Computed values

## Mg3Au2Zn4 (010) surface [C2/m], film 4.3 angstroms in thickness
N12 results
work function: 3.7 eV

## La2Rh2Bi, (100) surface slab, thickness: approx. 8 Å, indexing: ordered cell
DFT (r2SCAN) results
work function: 2.8 eV

## HfCoSi (001) surface [Pnma], film 14.0 angstroms in thickness
HISS results
work function: 3.5 eV

## Ni5Ga6 (001) surface [Immm], film 5.9 angstroms in thickness
hybrid DFT (HSE06) results
work function: 4.7 eV

## IrNiO4 [P2/c], (001) surface, 10.0 Å film
DFT (r2SCAN) results
work function: 6.1 eV

## Y6PdBi2 (10-10) surface [P-62m], film 14.5 angstroms in thickness
DFT (PBEsol) results
work function: 3.2 eV

## Sc5Co4Cu [P4/mmm], (110) surface, 4.3 Å film
hybrid DFT (HSE06) results
work function: 3.1 eV

## hcp Ba (10-10) surface [P63/mmc], film 7.5 angstroms in thickness
DFT (PBEsol) results
work function: 2.4 eV
expt.: Ba (Im-3m): work function = 2.49 eV (average of many determinations)

## Tc2P3, (100) film, about 10 Å thick
DFT-LDA results
work function: 5.3 eV

## CaRu2CP (100) surface [Cmcm], film 7.5 angstroms in thickness
DFT (PBEsol) results
work function: 4.0 eV

## BaPdSbO6 (11-20) surface [P312], film 5.3 angstroms in thickness
hybrid DFT (HSE06) results
work function: 7.3 eV

## In3Te2, (11-20) surface slab, approximately 9 Å thick, with Ga on the outermost In sites
vdW-DF3-opt2 results
work function: 4.6 eV

## LaRuZn (10-10) surface [P-62m], film 12.0 angstroms in thickness
MS-B86bl results
work function: 2.6 eV

## β-MoNi4 (101) surface, film 8.9 angstroms in thickness
AM05 results
work function: 4.3 eV

## HfWO4, (100) surface slab, thickness ≈ 10 Å, indexed as {110} in the underlying tetragonal cell
DFT (PBEsol) results
work function: 4.8 eV

## Ba2PdCuP2 [P-6m2], (11-20) surface, 8.3 Å film
DFT (PBEsol) results
work function: 3.1 eV

## ZrTe2 [P63mc], ultrathin sheet, 3-layer-thick film
rev-vdW-DF2 results
remark: doubtful: the result may have an error that comes from the set-up or the analysis
work function: 5.1 eV

## FeCo4Pt (10-10) surface [P6/mmm], film 13.8 angstroms in thickness
DFT (PBEsol) results
work function: 4.5 eV

## Ta2PtPd4 (100) surface [C2/m], film 8.9 angstroms in thickness
DFT-LDA results
work function: 4.6 eV

## Au2Ag3 (010) surface [Immm], film 8.2 angstroms in thickness
DFT (r2SCAN) results
work function: 4.4 eV

## CoNiB (010) surface [Fdd2], film 4.6 angstroms in thickness
PBEsol+SOC results
work function: 5.4 eV

## Sc5MoN6 (010) surface [C2/m], film 4.7 angstroms in thickness
rev-vdW-DF2 results
work function: 2.9 eV

## MgScZrIr [F-43m], (110) surface, 14.1 Å film
hybrid DFT (HSE06) results
remark: doubtful: the cells may differ in a second way, such as a distortion that only some of them made, so their differences needn't come from the stated change
work function: 3.1 eV

## V3AsN [Cmcm], (110) surface, 11.7 Å film
HSEsol results
work function: 3.9 eV